A Zn atom (bonded to 4 O; 3.75 Å from the defect) at interstitial H (charge -1; as H on metal; nearest metals Ga at 1.6 Å, In at 2.2 Å, Zn at 2.5 Å, In at 3.4 Å and Ga at 3.5 Å) in amorphous In-Ga-Zn oxide (In:Ga:Zn = 1:1:4) was studied in r2SCAN meta-GGA (remark: such values missed their lab check; a learned potential made the glass; usually not the lowest form at this charge; includes a lasting rearrangement of the glass; the sign means little, as η is near 1), where its ⁶⁷Zn quadrupole coupling constant (C_Q) equals 15.8 MHz and its quadrupole asymmetry parameter η equals 0.97.
Within PBEsol on HSE06 geometries, a cobalt interstitial neighboring substitutional germanium in diamond cubic silicon (charge +1, spin 1, about C2v symmetry, nucleus: Co with 9 Si at 2.42 to 2.75 Å and 1 Ge at 2.77 Å, part of the defect and with the most spin) (remark: transition-metal guests' couplings missed their lab check; the orbital term is left out, and may be large) is found to have a ⁵⁹Co isotropic hyperfine parameter a of -89.3 MHz and a ⁵⁹Co anisotropic HFCC T (A$_{∥}$ = a$_{iso}$ + 2T) of 1.39 MHz.